Computed values

PBEsol run on IrRuCaSi2 (space group I-4m2) finished: bulk modulus = 142 GPa
HISS run on Co2SrSb2(101) surface (space group I4/mmm), 12.0 Å thick film finished: density of states within about 0.2 eV of the Fermi level = 0.163 states/eV per atom, spin polarisation near the Fermi level = 40.85 %, largest spin moment on one atom = 1.949 μB
r²SCAN run on Na2CS3 (space group C2/c), neutral lithium interstitial (Li_i), vs. pure elements, 36 atoms/cell finished: formation energy = -0.64 eV
WC run on ordered Rb0.5K0.5SnBi (space group P3m1), neutral bismuth interstitial (Bi_i), vs. pure elements, 24 atoms/cell (remark: doubtful: it includes the strain energy of another functional's geometry) finished: formation energy = 0.98 eV
SCAN0 run on CaBi2O4 (space group C2/m), Mg substituting for Bi, 1 in 8 finished: calculated gap between filled and empty levels = 0.000 eV, net spin moment of the cell = 1 μB, largest spin moment on one atom = 0.218 μB
PBEsol run on CrCsSe2 (space group R-3m) finished: largest spin moment on one atom = 3.003 μB
PBEsol+DMFT run on AlCoAg2F7 weberite, chlorine atom occupying a fluorine lattice site (ClF) (next to 2 Co), sublattice concentration 1/28 finished: largest lasting moment of a d shell in the paramagnet = 2.938 μB, largest instantaneous moment of a d shell = 2.949 μB
r2SCAN+rVV10 run on Cs2V5O13 (space group I4mm), neutral O vacancy (site 3 of 4), 40-atom cell finished: net spin moment of the cell = 4 μB, largest spin moment on one atom = 1.290 μB
PBEsol run on Fe2Ni3Pt4 (space group Fmm2) finished: density of states within about 0.4 eV of the Fermi level = 0.986 states/eV per atom, spin polarisation near the Fermi level = -27.53 %, largest spin moment on one atom = 2.925 μB, energy of mixing from Fe5Pt4 and Ni5Pt4 in the I4/mmm structure = -67.23 meV/atom
r2SCAN+D3(BJ) run on PtSn2S4Se2 (space group Cm) finished: electron effective mass = 0.77 electron masses
SevenNet-l3i5 (machine-learned potential) run on RhGdSi(110) surface (space group Pnma), 7.3 Å thick film finished: surface energy = 1.38 J/m²
r2SCAN+rVV10 run on Cr3Zr2Si (space group P63/mmc), manganese atom occupying a chromium lattice site (MnCr), sublattice concentration 1/18 finished: substitution energy = -0.39 eV
HSE06 run on MoV2Nb8(100) surface (space group C2/m), 15.1 Å thick film finished: calculated band gap = 0.00 eV
PET-OMat-S (machine-learned potential) run on TaZrHfSe6 (space group R3), isolated sheet, 1-layer-thick film (remark: doubtful: it includes the strain energy of another functional's geometry) finished: formation energy = -1.14 eV per atom
PBEsol+D3(BJ) run on Ga2SiS (space group I-42d) (remark: doubtful) finished: electron effective mass = 0.10 electron masses
PET-OMat-S (machine-learned potential) run on Nb2Hf2CN2 (space group Imm2) finished: bulk modulus = 228 GPa